{"compound": "aqueous cleavage of the Ga-O bond of [Ga(H2O)5-OH2]³⁺ by water", "system": "microsolvated by 3 additional waters, water exchange in pure water", "method": "PBE0-D3(BJ)/SMD//B3LYP-D4", "remark": "this method missed its lab check; the change with temperature is unreliable; continuum solvation is poor at so high a charge; ωB97M-V's barriers on metals are below measured ones", "log₁₀(k_TST/s⁻¹) per bond (pure H₂O, 80 °C)": 6.0, "log₁₀(k_TST/s⁻¹) per bond (pure H₂O, 160 °C)": 7.2}
{"compound": "wet-etch step in which aqueous OH⁻ breaks the Si-O bond of the SiO2 cluster model Si(OH)3-OSi(OH)3", "system": "1 M etchant, 4 more waters treated explicitly, associative channel", "method": "LC-ωPBE-D3(BJ)/SMD//B3LYP-D4", "remark": "this method missed its lab check; the change with temperature is unreliable", "log10 of the reaction rate per bond in 1/s from the Eyring equation at 80 °C with 1 M etchant": 2.9}
{"compound": "the aqueous cleavage of the Nb-O bond of NbO(OH)2-ONbO(OH)2 (a cluster model of Nb2O5) by OH⁻", "system": "3 further explicit waters, etchant at 1 mol/L, hydrolysis", "method": "ωB97M-V/C-PCM//B3LYP-D4", "remark": "this method missed its lab check; the change with temperature is unreliable; the metal has fewer neighbors than in many solids, so may react far more easily than its film; the metal may hold too few waters; ωB97M-V's barriers on metals are below measured ones; forms with a further bridge, which can be much lower, were left out", "log10 of the reaction rate per bond in 1/s from the Eyring equation at 80 °C with 1 M etchant": 1.5}
{"compound": "aqueous cleavage of the Si-H bond of Si(OSiH3)(SiH3)2-H (a cluster model of silicon's native oxide) by water", "system": "pure water, 3 explicit water molecules added, via the associative pathway", "method": "DLPNO-CCSD(T)/CBS//B3LYP-D4 plus ωB97M-V/SMD solvation", "remark": "this method missed its lab check; the change with temperature is unreliable", "log₁₀(k_TST/s⁻¹) per bond (pure H₂O, 80 °C)": -5.0, "log₁₀(k_TST/s⁻¹) per bond (pure H₂O, 160 °C)": -3.5}
{"compound": "the aqueous cleavage of the Si-H bond of SiH(SiH3)2-H (a cluster model of silicon) by water (helped by F⁻)", "system": "3 further explicit waters, etchant at 1 mol/L, associative path", "method": "DLPNO-CCSD(T)/CBS//B3LYP-D4 plus ωB97M-V/SMD solvation", "remark": "this method missed its lab check; the change with temperature is unreliable", "log10 of the reaction rate per bond in 1/s from the Eyring equation at 80 °C with 1 M etchant": -8.0}
{"compound": "the aqueous cleavage of the Si-O bond of SiF2-O in the ring SiF2O(SiH2O)4 (a cluster model of SiO2) by HF2⁻", "system": "3 further explicit waters, etchant at 1 mol/L, associative path", "method": "LC-ωPBE-D3(BJ)/SMD//B3LYP-D4", "remark": "this method missed its lab check; the change with temperature is unreliable", "log10 of the reaction rate per bond in 1/s from the Eyring equation at 80 °C with 1 M etchant": 6.2}
{"compound": "aqueous-phase Si–Br bond breaking by F⁻ attack on a SiH2(SiH3)–Br cluster representing silicon after halogen etching", "system": "1 M etchant, 3 more waters treated explicitly, associative channel", "method": "r²SCAN-D4/SMD//B3LYP-D4", "remark": "this method missed its lab check; the change with temperature is unreliable; rough, as its top isn't a saddle", "log10 of the reaction rate per bond in 1/s from the Eyring equation at 80 °C with 1 M etchant": 7.0}
{"compound": "aqueous cleavage of the Si-N bond of Si(OH)3-NHSiH3 (a cluster model of silicon nitride) by HO2⁻ (keeping its O-O bond)", "system": "1 M etchant, 3 more waters treated explicitly, associative channel", "method": "r²SCAN-D4/SMD//B3LYP-D4", "remark": "this method missed its lab check; the change with temperature is unreliable; ωB97M-V's Si-N barriers are far below those from measured etch rates", "log10 of the reaction rate per bond in 1/s from the Eyring equation at 80 °C with 1 M etchant": 6.0}
{"compound": "the aqueous cleavage of the Si-O bond of Si(OH)F2-OSiH3 (a cluster model of SiO2) by NH3", "system": "3 further explicit waters, etchant at 1 mol/L, associative path", "method": "PBE0-D3(BJ)/SMD//B3LYP-D4", "remark": "this method missed its lab check; the change with temperature is unreliable", "log10 of the reaction rate per bond in 1/s from the Eyring equation at 80 °C with 1 M etchant": 1.4}
{"compound": "Si-O bond-breaking step in the hydrolysis of Sn silicate by liquid water (cluster model Si(OH)3-OSn(OH)3)", "system": "pure water, 3 explicit water molecules added, via the associative pathway", "method": "LC-ωPBE-D3(BJ)/SMD//B3LYP-D4", "remark": "this method missed its lab check; the change with temperature is unreliable; the metal has fewer neighbors than in many solids, so may react far more easily than its film; the metal may hold too few waters; forms with a further bridge, which can be much lower, were left out", "log₁₀(k_TST/s⁻¹) per bond (pure H₂O, 80 °C)": 3.4, "log₁₀(k_TST/s⁻¹) per bond (pure H₂O, 160 °C)": 5.0}
{"compound": "the aqueous cleavage of the Si-O bond of Si(OSiH3)(OH)2-OH (a cluster model of SiO2) by HF", "system": "3 further explicit waters, etchant at 1 mol/L, associative path", "method": "r²SCAN-D4/SMD//B3LYP-D4", "remark": "this method missed its lab check; the change with temperature is unreliable", "log10 of the reaction rate per bond in 1/s from the Eyring equation at 80 °C with 1 M etchant": 4.2}
{"compound": "aqueous Si–H oxidation of SiH2F-H with HO2⁻ as the oxidizing agent", "system": "3 extra explicit H2O, [etchant] = 1 M, multistep oxidation pathway", "method": "DLPNO-CCSD(T)/CBS//B3LYP-D4 plus ωB97M-V/SMD solvation", "remark": "this method missed its lab check; the change with temperature is unreliable", "log10 of the reaction rate per bond in 1/s from the Eyring equation at 80 °C with 1 M etchant": 4.9}
{"compound": "aqueous PO(OH)2-OPO(OH)2 + HF2⁻ reaction (P–O cleavage, cluster model of phosphosilicate glass)", "system": "1 M etchant, 3 more waters treated explicitly, associative channel", "method": "LC-ωPBE-D3(BJ)/SMD//B3LYP-D4", "remark": "this method missed its lab check; the change with temperature is unreliable", "log10 of the reaction rate per bond in 1/s from the Eyring equation at 80 °C with 1 M etchant": -0.4}
{"compound": "the aqueous cleavage of the Si-O bond of Si(CH3)(OH)2-OSiH3 (a cluster model of a low-k organosilicate) by HF with H3PO4", "system": "3 further explicit waters, etchant at 1 mol/L, its parts already together, associative path", "method": "r²SCAN-D4/SMD//B3LYP-D4", "remark": "this method missed its lab check; the change with temperature is unreliable", "decadic logarithm of the Eyring–Polanyi rate per bond in s⁻¹ at 80 °C with the pre-formed etchant complex at 1 mol dm⁻³": 2.7, "decadic logarithm of the Eyring–Polanyi rate per bond in s⁻¹ at 160 °C with the pre-formed etchant complex at 1 mol dm⁻³": 2.5}
{"compound": "SiON wet-etch step in which HF2⁻ cleaves the Si-N bond of the model cluster Si(NHSiH3)(OSiH3)(OH)-NHSiH3 in water", "system": "1 M etchant, 3 more waters treated explicitly, associative channel", "method": "LC-ωPBE-D3(BJ)/SMD//B3LYP-D4", "remark": "this method missed its lab check; the change with temperature is unreliable; ωB97M-V's Si-N barriers are far below those from measured etch rates", "log10 of the reaction rate per bond in 1/s from the Eyring equation at 80 °C with 1 M etchant": 3.7}
{"compound": "cleavage of the Si–C bond in Si(OH)3-CH(SiH3)2 (model cluster for SiC or SiCO) by aqueous OH⁻", "system": "1 M etchant, 3 more waters treated explicitly, associative channel", "method": "LC-ωPBE-D3(BJ)/SMD//B3LYP-D4", "remark": "this method missed its lab check; the change with temperature is unreliable", "log10 of the reaction rate per bond in 1/s from the Eyring equation at 80 °C with 1 M etchant": -0.7}
{"compound": "Si–C bond cleavage by aqueous HF2⁻ in the low-k organosilicate cluster model SiF3-CH3", "system": "1 further explicit water, etchant at 1 mol/L, associative path", "method": "PBE0-D3(BJ)/SMD//B3LYP-D4", "remark": "this method missed its lab check; the change with temperature is unreliable; B3LYP-D4 and ωB97M-V disagree, so the saddle may be misplaced; with so few waters the separated reactants lie too high, so the etchant seems too reactive", "log10 of the reaction rate per bond in 1/s from the Eyring equation at 80 °C with 1 M etchant": -8.1}
{"compound": "Si-Ge bond breaking by F⁻(aq) in SiGe modeled as a Si(OH)3-GeH3 cluster", "system": "1 M etchant, 3 more waters treated explicitly, associative channel", "method": "LC-ωPBE-D3(BJ)/SMD//B3LYP-D4", "remark": "this method missed its lab check; the change with temperature is unreliable; ωB97M-V's barriers for Ge and SiGe are far above those from measured etch rates", "log10 of the reaction rate per bond in 1/s from the Eyring equation at 80 °C with 1 M etchant": 3.1}
{"compound": "neutral aqueous hydrolysis of GeH(SiH3)2–SiH3 (a cluster mimicking SiGe) at the Ge–Si bond", "system": "3 additional explicit water molecules, pure water, direct pathway without an adduct", "method": "LC-ωPBE-D3(BJ)/SMD//B3LYP-D4", "remark": "this method missed its lab check; the change with temperature is unreliable; ωB97M-V's barriers for Ge and SiGe are far above those from measured etch rates", "log₁₀(k_TST/s⁻¹) per bond (pure H₂O, 80 °C)": -18.8, "log₁₀(k_TST/s⁻¹) per bond (pure H₂O, 160 °C)": -14.4}
{"compound": "wet-etch step in which aqueous HF2⁻ breaks the Hf-O bond of the HfO2 cluster model Hf(OH)3-OHf(OH)3", "system": "1 further explicit water, etchant at 1 mol/L, a path on which the metal first binds the new group", "method": "r²SCAN-D4/SMD//B3LYP-D4", "remark": "this method missed its lab check; the change with temperature is unreliable; the metal has fewer neighbors than in many solids, so may react far more easily than its film; the metal may hold too few waters; with so few waters the separated reactants lie too high, so the etchant seems too reactive; ωB97M-V's barriers on metals are below measured ones; forms with a further bridge, which can be much lower, were left out", "log10 of the reaction rate per bond in 1/s from the Eyring equation at 80 °C with 1 M etchant": 4.4}
{"compound": "aqueous cleavage of the Si-As bond of SiH2(OH)-AsH2 (a cluster model of arsenic-doped silicon) by HF2⁻", "system": "1 M etchant, 3 more waters treated explicitly, associative channel", "method": "PBE0-D3(BJ)/SMD//B3LYP-D4", "remark": "this method missed its lab check; the change with temperature is unreliable", "log10 of the reaction rate per bond in 1/s from the Eyring equation at 80 °C with 1 M etchant": 4.5}
{"compound": "Si–N bond cleavage by aqueous HF2⁻ in the silicon nitride cluster model Si(NH2)F2-NHSiH3", "system": "1 M etchant, 3 more waters treated explicitly, associative channel", "method": "PBE0-D3(BJ)/SMD//B3LYP-D4", "remark": "this method missed its lab check; the change with temperature is unreliable; ωB97M-V's Si-N barriers are far below those from measured etch rates", "log10 of the reaction rate per bond in 1/s from the Eyring equation at 80 °C with 1 M etchant": 5.9}
{"compound": "aqueous oxidation of the Si-Si bond of Si(SiH3)F2-SiH3 (a cluster model of silicon) by peracetic acid with HF", "system": "microsolvated by 3 additional waters, 1 M etchant with its components preassociated, oxidation via a stepwise route", "method": "PBE0-D3(BJ)/SMD//B3LYP-D4", "remark": "this method missed its lab check; the change with temperature is unreliable", "decadic logarithm of the Eyring–Polanyi rate per bond in s⁻¹ at 80 °C with the pre-formed etchant complex at 1 mol dm⁻³": 4.0}
{"compound": "Ge-O bond breaking by F⁻(aq) in GeO2 modeled as a Ge(OH)3-OGe(OH)3 cluster", "system": "1 M etchant, 3 more waters treated explicitly, associative channel", "method": "PBE0-D3(BJ)/SMD//B3LYP-D4", "remark": "this method missed its lab check; the change with temperature is unreliable", "log10 of the reaction rate per bond in 1/s from the Eyring equation at 80 °C with 1 M etchant": 3.8}
{"compound": "aqueous oxidation of the Si-Si bond of Si(SiH3)(OH)2-SiH3 (a cluster model of silicon) by peracetic acid with HF", "system": "microsolvated by 3 additional waters, 1 M etchant with its components preassociated, oxidation via a stepwise route", "method": "LC-ωPBE-D3(BJ)/SMD//B3LYP-D4", "remark": "this method missed its lab check; the change with temperature is unreliable", "decadic logarithm of the Eyring–Polanyi rate per bond in s⁻¹ at 80 °C with the pre-formed etchant complex at 1 mol dm⁻³": -2.5}
{"compound": "two-HF pathway for Ge–Si cleavage in the Ge(SiH3)(OH)2-SiH3 model of SiGe in aqueous solution", "system": "with 3 extra waters treated explicitly, 1 mol L⁻¹ preassembled etchant, direct pathway involving no adduct", "method": "r²SCAN-D4/SMD//B3LYP-D4", "remark": "this method missed its lab check; the change with temperature is unreliable; ωB97M-V's barriers for Ge and SiGe are far above those from measured etch rates", "decadic logarithm of the Eyring–Polanyi rate per bond in s⁻¹ at 80 °C with the pre-formed etchant complex at 1 mol dm⁻³": -9.9}
{"compound": "aqueous-phase Si-N cleavage by HF + HCl in SiF3-NHSiH3 (SiN cluster model)", "system": "1 M pre-complexed etchant, +3 explicit H2O, associative route", "method": "ωB97M-V/C-PCM//B3LYP-D4", "remark": "this method missed its lab check; the change with temperature is unreliable; ωB97M-V's Si-N barriers are far below those from measured etch rates", "decadic logarithm of the Eyring–Polanyi rate per bond in s⁻¹ at 80 °C with the pre-formed etchant complex at 1 mol dm⁻³": 3.0}
{"compound": "the aqueous cleavage of the Ge-O bond of Ge(OH)3-OSi(OH)3 (a cluster model of SiGe's oxide) by H3PO4", "system": "3 further explicit waters, etchant at 1 mol/L, associative path", "method": "PBE0-D3(BJ)/SMD//B3LYP-D4", "remark": "this method missed its lab check; the change with temperature is unreliable", "log10 of the reaction rate per bond in 1/s from the Eyring equation at 80 °C with 1 M etchant": 5.4, "log10 of the reaction rate per bond in 1/s from the Eyring equation at 160 °C with 1 M etchant": 4.5}
{"compound": "oxidation of the Si–Ge bond in the SiGe cluster model SiH2F-GeH3 by HO2⁻ in water", "system": "3 extra explicit H2O, [etchant] = 1 M, multistep oxidation pathway", "method": "DLPNO-CCSD(T)/CBS//B3LYP-D4 plus ωB97M-V/SMD solvation", "remark": "this method missed its lab check; the change with temperature is unreliable; another path, with a much lower barrier, may be taken instead; ωB97M-V's barriers for Ge and SiGe are far above those from measured etch rates", "log10 of the reaction rate per bond in 1/s from the Eyring equation at 80 °C with 1 M etchant": 8.3}
{"compound": "aqueous-phase Si–Br bond breaking by F⁻ attack on a SiH(SiH3)2–Br cluster representing silicon after halogen etching", "system": "1 M etchant, 3 more waters treated explicitly, associative channel", "method": "LC-ωPBE-D3(BJ)/SMD//B3LYP-D4", "remark": "this method missed its lab check; the change with temperature is unreliable; rough, as its top isn't a saddle", "log10 of the reaction rate per bond in 1/s from the Eyring equation at 80 °C with 1 M etchant": 6.3}
{"compound": "wet-etch step in which aqueous HF2⁻ breaks the Si-Ge bond of the SiGe cluster model SiH(GeH3)(SiH3)-GeH3", "system": "1 M etchant, 3 more waters treated explicitly, associative channel", "method": "PBE0-D3(BJ)/SMD//B3LYP-D4", "remark": "this method missed its lab check; the change with temperature is unreliable; ωB97M-V's barriers for Ge and SiGe are far above those from measured etch rates", "log10 of the reaction rate per bond in 1/s from the Eyring equation at 80 °C with 1 M etchant": -4.4}
{"compound": "aqueous acid attack by H3O⁺ on cluster-modeled ZrO2 (Zr(OH)3-OZr(OH)3) with hydrolytic Zr-O bond rupture", "system": "1 M etchant, +3 explicit H2O, hydrolytic cleavage", "method": "LC-ωPBE-D3(BJ)/SMD//B3LYP-D4", "remark": "this method missed its lab check; the change with temperature is unreliable; the metal has fewer neighbors than in many solids, so may react far more easily than its film; the metal may hold too few waters; ωB97M-V's barriers on metals are below measured ones; forms with a further bridge, which can be much lower, were left out", "log10 of the reaction rate per bond in 1/s from the Eyring equation at 80 °C with 1 M etchant": 4.2, "log10 of the reaction rate per bond in 1/s from the Eyring equation at 160 °C with 1 M etchant": 5.6}